Simulation summary

* gaseous WCl5(NHMe)⁺, doublet, cation of: pentachloro(methylamido)tungsten: ωB97X-D3(BJ) (remark: the ion is at best metastable) highest Hirshfeld spin population on one Cl atom 0.03, Hirshfeld spin population on the methylamido ligand 0.92
* gaseous HfCl4(AsH3)⁺, doublet, cation of: (arsine)tetrachlorohafnium: ωB97X-D3(BJ) highest Hirshfeld spin population on one Cl atom 0.10, Hirshfeld spin population on the arsine ligand 0.68
* gaseous IrCl2(OH)⁻, doublet, anion of: dichloro(hydroxo)iridium: ωB97X-D3(BJ) highest Hirshfeld spin population on one Cl atom 0.07, Hirshfeld spin population on the hydroxo ligand 0.13
* gaseous LaCl3(OMe2)⁺, doublet, cation of: trichloro(dimethyl ether)lanthanum: ωB97X-D3(BJ) highest Hirshfeld spin population on one Cl atom 0.51, Hirshfeld spin population on the dimethyl ether ligand 0.00
* gaseous MoCl3(OEt)⁻, quartet, anion of: trichloro(ethoxo)molybdenum: ωB97X-D3(BJ) highest Hirshfeld spin population on one Cl atom 0.13, Hirshfeld spin population on the ethoxo ligand 0.12
* gaseous MoCl3(OMe), name: trichloro(methoxo)molybdenum: ωB97X-D3(BJ) highest Hirshfeld spin population on one Cl atom 0.16, Hirshfeld spin population on the methoxo ligand 0.09
* gaseous RuCl3(NH2)⁻, quartet, anion of: amidotrichlororuthenium: ωB97X-D3(BJ) (remark: a ground state's spin is unsure) highest Hirshfeld spin population on one Cl atom 0.13, Hirshfeld spin population on the amido ligand 0.25
* gaseous HfCl4(NHMe2)⁻, doublet, anion of: tetrachloro(dimethylamine)hafnium: ωB97X-D3(BJ) highest Hirshfeld spin population on one Cl atom 0.07, Hirshfeld spin population on the dimethylamine ligand 0.07
* gaseous SiCl3(NCO)⁺, doublet, cation of: trichloro(isocyanato)silane: ωB97X-D3(BJ) highest Hirshfeld spin population on one Cl atom 0.29, Hirshfeld spin population on the isocyanato ligand 0.70
* gaseous MoCl5(NMe3)⁻, triplet, anion of: pentachloro(trimethylamine)molybdenum: ωB97X-D3(BJ) highest Hirshfeld spin population on one Cl atom 0.12, Hirshfeld spin population on the trimethylamine ligand 0.04
* gaseous TaCl4(OH)⁻, doublet, anion of: tetrachloro(hydroxo)tantalum: ωB97X-D3(BJ) highest Hirshfeld spin population on one Cl atom 0.07, Hirshfeld spin population on the hydroxo ligand 0.00
* gaseous TaCl4(NMe2)⁻, doublet, anion of: tetrachloro(dimethylamido)tantalum: ωB97X-D3(BJ) highest Hirshfeld spin population on one Cl atom 0.06, Hirshfeld spin population on the dimethylamido ligand 0.07